{"compound": "Hg5O4Br2", "space_group": "Ibam", "system": "neutral Br_Hg center (site 3 of 3), 44-atom cell, from the pure elements", "method": "DFT-r2SCAN", "remark": "doubtful: it includes the strain energy of another functional's geometry", "defect formation energy [eV]": 1.99}